Simulation summary

full-Heusler AlCo2Mn, iron substituting for aluminum, 1/8 substitution; r2SCAN+rVV10 (remark: doubtful: it includes the strain energy of another functional's geometry); ΔE_sub: 0.77 eV
ZrO2 in Pca21, Ba substituting for Zr, 1 in 16; r²SCAN (remark: doubtful: two programs disagree under PBEsol); ΔE_sub: 7.82 eV
monoclinic Mo3WSe6Te2 in Cm, no. 8, bismuth substituting for selenium (site 1 of 3), 1/12 substitution; optB88-vdW (remark: doubtful: it includes the strain energy of another functional's geometry); ΔE_sub: 2.03 eV
YRhBC in P4/nmm, N substituting for C, 1 in 8; TM (remark: doubtful: it includes the strain energy of another functional's geometry); ΔE_sub: -2.85 eV
monoclinic Al3Y2Si2 in C2/m, no. 12, zirconium substituting for yttrium, 1/8 substitution; PET-OMat-S (machine-learned potential); ΔE_sub: 0.19 eV
Nb2Al3 in Fdd2, Zn substituting for Al (10-fold site), 1 in 18; LDA (remark: doubtful: it includes the strain energy of another functional's geometry); ΔE_sub: 0.12 eV
tetragonal Pt2IrTi in P4/mmm, no. 123, gold substituting for platinum, 1/16 substitution; r²SCAN; ΔE_sub: 1.12 eV
rhombohedral PbCs4Br6, gallium substituting for lead, 1/4 substitution; r2SCAN+rVV10; ΔE_sub: 1.57 eV
monoclinic MoLuO4 in C2/c, no. 15, zirconium substituting for lutetium, 1/4 substitution; PBEsol; ΔE_sub: 0.73 eV
InGaAlN3 in Cc, Cd substituting for In, 1 in 6; HSE06 (remark: doubtful: it includes the strain energy of another functional's geometry); ΔE_sub: 2.88 eV
monoclinic NiBa4SbO8 in P2/m, no. 10, strontium substituting for barium (site 2 of 2), 1/8 substitution; r²SCAN; ΔE_sub: -0.11 eV
MgHg3Se4 in P-43m, Br substituting for Se, 1 in 16; vdW-DF3-opt2 (remark: doubtful: it includes the strain energy of another functional's geometry); ΔE_sub: -0.50 eV
SrCu3 in R-3m, Ag substituting for Cu (site 1 of 2), 1 in 24; PBEsol; ΔE_sub: 0.05 eV
tetragonal Zn4AuPt3 in P4/mmm, no. 123, iron substituting for platinum (site 2 of 2), 1/12 substitution; PBEsol; ΔE_sub: 1.56 eV
YB4 in P4/mbm, O substituting for B (site 1 of 3), 1 in 32; BEEF-vdW (remark: doubtful: it includes the strain energy of another functional's geometry); ΔE_sub: 1.18 eV
Ge11Si5 in Cm, In substituting for Ge (site 8 of 11), 1 in 33; HSE06 (remark: doubtful: it includes the strain energy of another functional's geometry); ΔE_sub: 1.21 eV
Nb3S in C2, Ta substituting for Nb (4-fold site), 1 in 24; r²SCAN; ΔE_sub: 0.37 eV
ZrTi2Te6 in P-31m, Ta substituting for Ti, 1 in 6; MACE-MPA-0 (machine-learned potential) (remark: doubtful: it includes the strain energy of another functional's geometry); ΔE_sub: 1.06 eV
tetragonal GaZnCu2Te4 in I-42m, no. 121, cobalt substituting for copper, 1/8 substitution; PBEsol; ΔE_sub: 0.62 eV
triclinic Hg3Cd4S6Se in P1, no. 1, antimony substituting for sulfur (site 6 of 6), 1/12 substitution; PET-OMat-S (machine-learned potential); ΔE_sub: 1.64 eV
Ba3V4O13 in C2/c, Br substituting for O (site 1 of 7), 1 in 26; r2SCAN+D3(BJ) (remark: doubtful: it includes the strain energy of another functional's geometry); ΔE_sub: 3.92 eV
orthorhombic Bi2Ca2O7 in Imma, no. 74, arsenic substituting for bismuth (site 1 of 2), 1/8 substitution; r2SCAN+D3(BJ); ΔE_sub: -1.22 eV
monoclinic Y4SbBi3 in P2/c, no. 13, arsenic substituting for bismuth (site 3 of 3), 1/12 substitution; LDA (remark: doubtful: it includes the strain energy of another functional's geometry); ΔE_sub: -1.04 eV
monoclinic IrPTe in P21/c, no. 14, carbon substituting for phosphorus, 1/8 substitution; HSE06 (remark: doubtful: it includes the strain energy of another functional's geometry); ΔE_sub: 4.83 eV